When delafossite LaCuO2 (R-3m) is calculated with r²SCAN, the D_calc is 5.38 g/cm3 and the formation energy ΔEcp relative to the most competing phases is 19 meV per atom. When Ta4SiO12 (I-4, #82) is calculated with r²SCAN, the D_calc is 7.24 g/cm3, the formation energy ΔEcp relative to the most competing phases is -1 meV per atom and the crystal binding energy relative to isolated atoms is 7.23 eV/atom. We ran r²SCAN on CaRhBi (Pnma, #62) and found that its D_calc is 8.43 g/cm3, its formation energy ΔEcp relative to the most competing phases is 20 meV per atom, its crystal binding energy relative to isolated atoms is 3.92 eV/atom and its Fermi-level density of states is 0.51 per eV per atom. When PrMg3Te4 (P3m1, #156) is calculated with r²SCAN, the D_calc is 4.46 g/cm3 and the Fermi-level density of states is 0.17 per eV per atom. When NaCaBi (P6_3/mmc, #194) is calculated with GGA-PBE, the D_calc is 4.94 g/cm3, the formation energy ΔEcp relative to the most competing phases is -27 meV per atom, the crystal binding energy relative to isolated atoms is 2.52 eV/atom and the Fermi-level density of states is 0.01 per eV per atom. We ran r2SCAN+D4 on (SeCl3)(ClO4) (P-3, #147) and found that its D_calc is 2.56 g/cm3 and its formation energy ΔEcp relative to the most competing phases is 200 meV per atom. We ran r²SCAN on Os2HfGe (Fm-3m, #225) (spin polarization neglected) and found that its D_calc is 17.06 g/cm3, its crystal binding energy relative to isolated atoms is 6.93 eV/atom and its Fermi-level density of states is 0.025 per eV per atom. We ran r²SCAN on Ti2SnN (P63/mmc) and found that its D_calc is 6.54 g/cm3, its formation energy ΔEcp relative to the most competing phases is 9 meV per atom, its crystal binding energy relative to isolated atoms is 5.51 eV/atom and its Fermi-level density of states is 0.72 per eV per atom. We ran r²SCAN on Sr5Sn2P6 (Pbam, #55) and found that its D_calc is 4.06 g/cm3, its formation energy ΔEcp relative to the most competing phases is 14 meV per atom and its crystal binding energy relative to isolated atoms is 3.78 eV/atom. When Tl2PdF4 (C2/m) is calculated with r²SCAN, the D_calc is 7.34 g/cm3 and the formation energy ΔEcp relative to the most competing phases is 13 meV per atom. We ran r²SCAN on Lu2ScIr2 (R-3, #148) and found that its D_calc is 12.32 g/cm3, its formation energy ΔEcp relative to the most competing phases is 56 meV per atom, its crystal binding energy relative to isolated atoms is 6.30 eV/atom and its Fermi-level density of states is 0.41 per eV per atom. In experiments on Sr(N3)2 (Fddd), the density is 2.73 g/cm³. When Sr(N3)2 (I422, #97) is calculated with r²SCAN, the D_calc is 2.74 g/cm3, the formation energy ΔEcp relative to the most competing phases is 68 meV per atom and the crystal binding energy relative to isolated atoms is 4.57 eV/atom.